First-principles data

With DFT-PBE, we obtain for neutral antisite indium on the selenium sublattice (In_Se) in a sheet of ordered InSe0.5S0.5 (36 atoms/cell) (remark: doubtful) an electron work function of 5.27 eV. Calculations on ordered Si0.5Sn0.25Ge0.25 [P-4m2] with DFT-r2SCAN yield an atomic volume of 24.2 Å³ per atom. Calculations on Ti2GeO6 [C2] with DFT-PBE yield a highest Gamma-point phonon wavenumber of the calculated cell of 939.8 cm⁻¹ and a mixing enthalpy with respect to P3221 GeO2 and P3221 TiO2 of -1.255 meV atom⁻¹. With PET-OMat-S (machine-learned potential), we obtain for In2GaPAs2 [P3m1] a bulk modulus B of 53 GPa.